Calculated properties

## Mo in Im$\bar{3}$m, #229, ordered alloy formed by replacing 1 out of every 16 Mo atoms with Mn, neutral Mo15Mn cell of symmetry Pm-3m, in tension along [100], other stresses relaxed
r²SCAN results
transverse strain ε$_⊥$ orthogonal to [010] and the load under an applied tensile strain of 13.4%: -3.7 %
transverse strain ε$_⊥$ orthogonal to [010] and the load under an applied tensile strain of 15%: -4.3 %
transverse strain ε$_⊥$ orthogonal to [010] and the load under an applied tensile strain of 17.5%: -5.3 %